Computed values

BaLaN (#129); SevenNet-0 (machine-learned potential) (remark: doubtful: it relaxed to a cell whose proportions differ from the given one's by over 8%); volume: 34.0 Å³/atom
C3Si2 (#12), +1% uniaxial strain parallel to [100]; TASK; mean electron mass: 0.54 m_e
AuPd2Sn (#47); PBEsol; reflectance at 589 nm: 58.91 %; refractive index at 589 nm: 2.796; extinction coefficient at 589 nm: 3.579; extinction coefficient at 193 nm: 1.897
B2 cobalt monosilicide, -4.5% biaxial (001) strain at constant perpendicular cell length; LDA; net moment: 0.11 μB/atom
orthorhombic SiS2 (Ibam), -4.5% biaxial strain in the (010) plane, other dimensions held; RS-DDH; computed band gap: 4.37 eV
Al3Ta4Ti (#69); r2SCAN; density of states within about 0.2 eV of the Fermi level: 0.831 states/eV per atom
InGaZnO4 (IGZO) (#160), +3% (11-20) biaxial strain; PBEsol; mean electron mass: 0.17 m_e; vs lab value: unstrained InGaZnO4 (amorphous): electron mass = 0.34 m_e
FeRuTaTl (#216); HSE06 (remark: without LO-TO splitting); top optical phonon: 245 cm-1
CsCuInSe2 (#67); PBEsol; volume: 29.7 Å³/atom
CaNb2O6 (calcium metaniobate) (#12); LDA (remark: doubtful: it includes the strain energy of another functional's geometry); energy of formation: -3.20 eV/atom; vs lab value: CaNb2O6 (Pbcn): formation enthalpy = -2675.2 kJ/mol (298 K)
akimotoite (magnesium metasilicate), -1.5% uniaxial strain parallel to [1-100]; HSE06 (remark: doubtful); hole mass (harmonic mean over directions): 2.076 m_e
MnN3Sr3 (#176), +1% biaxial (0001) strain at constant perpendicular cell length; PBEsol; density of states within about 0.4 eV of the Fermi level: 0.463 states/eV per atom; largest spin moment on one atom: 0.991 μB; energy relative to the unstrained cell: 1.315 meV/atom; mean in-plane stress, positive in tension: 1.123 GPa
TiNiAl2 (P4/mmm); MS-PBEl; density of states within about 0.2 eV of the Fermi level: 0.467 states/eV per atom; mean Fermi velocity: 4.334 10⁵ m/s
CoMnNi2Pd2 (#10), uniaxial ε_[010] = +1.5%, ε⊥ = 0; PET-OMat-S (machine-learned potential); energy relative to the unstrained cell: 2.216 meV/atom; uniaxial stress, positive in tension: 3.581 GPa
InIrRh6 (#123), -1.5% uniaxial strain parallel to [001]; PET-OMAD-S (machine-learned potential); energy relative to the unstrained cell: 2.659 meV/atom; uniaxial stress, positive in tension: -3.965 GPa
Cd5HgS5Se (Cm); HSE06@PBE; computed smallest direct gap: 1.535 eV
Ni3In (P63/mmc), at 12 GPa; BEEF-vdW; net moment: 0.11 μB/atom
CrP4V3 (#6), -2% (001) biaxial strain; vdW-DF-cx (remark: doubtful: the average over energy may be far from the value at the Fermi level itself, and can even change the other way); density of states within about 0.2 eV of the Fermi level: 0.540 states/eV per atom
CsCoCl3 (cesium cobalt trichloride) (#194), +1.5% (0001) biaxial strain; MACE-MPA-0 (machine-learned potential); energy relative to the unstrained cell: 1.092 meV/atom; mean in-plane stress, positive in tension: 0.392 GPa
KCN (potassium cyanide) (#9), under 1.5 GPa pressure; r2SCAN; volume: 20.8 Å³/atom
IrAu5 (C2/m); N12; net moment: 0.09 μB/atom
Ca5MgTe5S (Cm); PBEsol (remark: doubtful); mean electron mass: 0.37 m_e
InIr2Ti2 (#127); MACE-MPA-0 (machine-learned potential); energy of formation: -0.68 eV/atom
Ga2TeS (P4/mmm); PBEsol; density of states within about 0.2 eV of the Fermi level: 0.344 states/eV per atom; mean Fermi velocity: 9.023 10⁵ m/s